Computed values

PBE0-D3(BJ)/SMD//B3LYP-D4 predicts that the process HF + GeH(GeH3)(SiH3)2 → GeHF(GeH3)(SiH3) + SiH4 in the aqueous phase (non-ionized species at 1 mol·L⁻¹ in pure water, solvent not modeled explicitly) (remark: checked against only a few measurements; the continuum hydrates HF too weakly) has a reaction Gibbs energy ΔrG at 25 °C of -10.4 kJ/mol. PBE0-D3(BJ)/SMD//B3LYP-D4 predicts that the aqueous reaction H2O2 + H8OSi4 (SMILES O[SiH]1[SiH2][SiH2][SiH2]1) → H2O + H8O2Si4 (SMILES O[SiH]1O[SiH2][SiH2][SiH2]1) (non-ionized species at 1 mol·L⁻¹ in pure water, solvent not modeled explicitly) (remark: checked against only a few measurements) has a reaction Gibbs energy ΔrG at 25 °C of -523.1 kJ/mol. PBE0-D3(BJ)/SMD//B3LYP-D4 predicts that the SiF3(OGe(OH)3) → SiF3(OP(O)(OH)2) step in water (H3PO4 consumed, Ge(OH)4 produced) (non-ionized species at 1 mol·L⁻¹ in pure water, solvent not modeled explicitly) (remark: checked against only a few measurements) has a reaction Gibbs energy ΔrG at 25 °C of 20.2 kJ/mol. r2SCAN-D4/SMD//B3LYP-D4 predicts that the aqueous reaction HOOCCOOH + Zn(OH)(OGa(OH)2(H2O))(H2O)2 → Ga(OH)2(OC(O)(C(O)(OH)))(H2O) + Zn(OH)2(H2O)2 (undissociated molecules at 1 mol/L in pure water, no explicit solvent) (remark: checked against only a few measurements) has a reaction Gibbs energy ΔrG at 25 °C of 44.5 kJ/mol.